First-principles data

With r²SCAN, we obtain for a neutral I vacancy (next to 1 K, 3 Rb and 2 Tl) in Rb2KTlI4 [P2/m] (32-atom cell) a net spin magnetization integrated over the cell of 1 Bohr magnetons and a highest spin moment of any atom of 0.163 Bohr magnetons. Calculations on Ba substituting for Mg in MgVI4 [R-3m] (1 in 4) with LDA yield a net spin magnetization integrated over the cell of 12 Bohr magnetons and a highest spin moment of any atom of 2.574 Bohr magnetons.